Task: estimate the r2SCAN result for an O atom (of a hydroxyl; neighbours Zn at 1.94 Å (which has 4 O), Zn at 1.98 Å (4 O), Zn at 2.16 Å (4 O); H at 0.998 Å; 1.0 Å from the defect) at interstitial H (charge +1; as a hydroxyl; nearest metals Zn at 2.2 Å, Zn at 2.4 Å, Ga at 2.4 Å, Zn at 2.5 Å and Zn at 2.5 Å) in amorphous In-Ga-Zn oxide (In:Ga:Zn = 1:3:2) (remark: such values missed their lab check; a learned potential made the glass; the sign means little, as η is near 1).
Answer: ¹⁷O QCC (C_Q) -3.80 MHz and η (EFG) 0.94

Q: What does HSE06 give for the point defect Ni(i) in cubic carbon (C) (Fd-3m) (remark: a lower state may be missing; this method missed its lab check on levels)?
A: The spectral width of the emission at T = 300 K (e⁻ capture, initial q = +1) is 0.44 eV.

Task: estimate the r2SCAN+rVV10 result for the etch step (*Si)2(*SiH)SiH + Br2(g) → (*Si)2(*SiH)SiBr + HBr(g) (Br2 replacing H) on Si(100)-(2×1) surface with every surface dimer terminated by one H per atom (surface unit cell of 1.18 nm²) (remark: this method missed its lab check on barriers; a lower path may exist; a spin crossing wasn't calculated; a structure isn't fully relaxed; its electronic state is in doubt; other bonds change too; the saddle covers only part of the step).
Answer: E_act relative to an intermediate state 1.56 eV, ΔETS (relative to the separated reactants) 0.50 eV and reverse activation energy from the adsorbed products 2.67 eV

Task: estimate the r2SCAN+rVV10//rev-vdW-DF2 result for the reaction Al(CH3CH(CH2)CH3)* → Al* + CH3CH(CH2)CH3* on Al/Rh-terminated RhAl(110) (remark: this method puts whole depositions too far uphill).
Answer: ΔrE for separately adsorbed species 0.92 eV

Q: What does r2SCAN give for B in an interstitial site at the commensurate B20 CoSi(001)/TiN(111) interface with Ti termination on the TiN side (solute coverage 1 atom per 1.15 nm², 6:15 coincidence cell, 0° rotation, TiN strained 1.5% and -2.4%) (remark: not checked against measurements; an idealized interface, with no sites tried inside the TiN; the host has moments that may be an artifact; the interface was relaxed in a higher electronic state; the conductor would break within itself first)?
A: The bulk-to-free-surface segregation energy of an interstitial solute, bulk CoSi to CoSi fracture surface (negative ⇒ segregation favoured) is -2.08 eV.

Q: What does PBE0-D3(BJ) give for the gas-phase reaction MoOF4 + NH3 → MoOF3(NH2) + HF?
A: The magnitude of the imaginary vibrational frequency at the first-order saddle point is 199 cm^-1, the N-H distance of the breaking bond at the TS is 1.477 Å, the Mo-F distance of the breaking bond at the TS is 2.549 Å, the d(F-H) of the forming bond in the transition state is 1.009 Å and the d(Mo-N) of the forming bond in the transition state is 2.078 Å.

Q: What does r2SCAN+rVV10//rev-vdW-DF2 give for the surface dissociation step CH3CH2CH2N(CH3)CH3* + * → CH3CHCH2N(CH3)CH3* + H* on Ni/Si-terminated NiSi(111) (remark: the same calculation in rev-vdW-DF2 missed its lab check)?
A: The energy barrier for the surface reaction from the adsorbed initial state is 1.24 eV and the apparent activation energy relative to the gas-phase reactant is -0.42 eV.

Q: What does r2SCAN ΔSCF give for the point defect Mo(Hf) in m-hafnium(IV) oxide (charge +2, atom: O with 1 Mo at 1.85 Å and 2 Hf at 2.21 to 2.28 Å, 1.8 Å from the defect) (remark: such values missed their lab check)?
A: The O 1s BE shift referenced to the same crystallographic site in the pristine host is 1.37 eV, the O 1s XPS chemical shift vs. the mean of all oxygen sites in the defect-free crystal is 1.12 eV, the initial-state contribution to the O 1s core-level shift relative to the same site in the perfect crystal is 2.00 eV and the final-state contribution to the O 1s core-level shift relative to the same site in the perfect crystal is -0.63 eV.